Simulation summary

formula & symmetry & system & method & remark & surface energy [J/m²] \\
\hline
monoclinic K₂CdSnS₄ & C2 & (100) facet, film 17.7 angstroms in thickness & HSE06 & - & 0.24 \\
orthorhombic Au₃Cu & Pmmm & (110) facet, film 6.1 angstroms in thickness & EAM (force field) & - & 1.30 \\
tetragonal BaPtGa₃ & I4mm & (100) facet, film 11.2 angstroms in thickness & PET-MAD-S 1.6 (machine-learned potential) & - & 0.84 \\
Ta2Pt & I4/mcm & (101) surface, 12.0 Å film & PET-MAD-S 1.6 (machine-learned potential) & - & 2.65 \\
orthorhombic Y₂Rh₂Zn & Immm & (010) facet, film 8.7 angstroms in thickness & r²SCAN+D3(BJ) & - & 1.80 \\
orthorhombic FeB₄ & - & (001) facet, film 4.5 angstroms in thickness & PET-OMat-S (machine-learned potential) & - & 2.54 \\
orthorhombic Au₂SnBi & Pmmn & (100) facet, film 4.4 angstroms in thickness & BLYP & doubtful: it includes the strain energy of another functional's geometry & 0.24 \\
HfSb2 & I4/mcm & (101) surface, 9.0 Å film & r2SCAN & - & 0.71 \\
monoclinic Ca₂Pd₂Bi & C2/c & (010) facet, film 8.5 angstroms in thickness & r2SCAN & - & 0.76 \\
PuNiC2 & Amm2 & (010) surface, 4.5 Å film & PET-OMat-S (machine-learned potential) & - & 1.84 \\
orthorhombic Nb₈Ge & Fmmm & (110) facet, film 8.3 angstroms in thickness & MS-B86bl & doubtful: it includes the strain energy of another functional's geometry & 2.27 \\
tetragonal Fr₂WOCl₅ & I4mm & (100) facet, film 14.3 angstroms in thickness & HSE06 & doubtful: it includes the strain energy of another functional's geometry & 0.08 \\
orthorhombic Ba₅Ca & Amm2 & (010) facet, film 8.5 angstroms in thickness & LDA & doubtful: the cells may differ in a second way, such as a distortion that only some of them made, so their differences needn't come from the stated change & 0.67 \\
orthorhombic Zr₂CrN₃ & Immm & (010) facet, film 9.0 angstroms in thickness & PBEsol & - & 1.29 \\
tetragonal Fe₂AgAl₃ & P4/mmm & (110) facet, film 8.1 angstroms in thickness & HSE06 & doubtful: it includes the strain energy of another functional's geometry & 0.69 \\
tetragonal Sc₄TiSb₅ & I4/mmm & (001) facet, film 14.4 angstroms in thickness & PET-OMat-S (machine-learned potential) & - & 0.47 \\